Simulation summary

Cu2SmBaO5 [P4/mmm, tetragonal] by DFT-r2SCAN (remark: 4f moments left out) -> largest atomic moment 0.63 μB, magnetisation 0.00 T, size of the spin polarisation at Fermi level 0.0 %, lead of parallel spins over the best other order -70 meV per magnetic atom
tolovkite (IrSbS) [P213] by r²SCAN with spin-orbit coupling -> spin splitting at the conduction edge in r2SCAN 72 meV, spin splitting at the valence edge in r2SCAN 236 meV, valley splitting of the valence edge in r2SCAN 0.000 meV
antifluorite Mg2Si by a calculation of effective masses (r²SCAN on HSE06's structure, without spin-orbit coupling) -> distance from the holes' edge to the other spin's 0.00 eV, mean mass of the heavier carrier in r2SCAN 0.38 mₑ
Heusler GaCu2Sc by DFT-r2SCAN -> formation energy -0.40 eV per atom
Ga2MgSiN4 [I-42m, tetragonal] by DFT-r2SCAN -> density 4.70 g/cm³, energy above competing phases 29 meV/atom, cohesive energy 4.88 eV/atom
CsCl-type CdLu [Pm-3m, cubic] by DFT-r2SCAN -> formation energy -0.32 eV per atom
KNaAs2H4 [C2] by r²SCAN+rVV10 -> magnetic moment 0.00 μB per atom
Y3ONSe2 [C2/m, monoclinic] by DFT-r2SCAN -> formation energy -2.58 eV per atom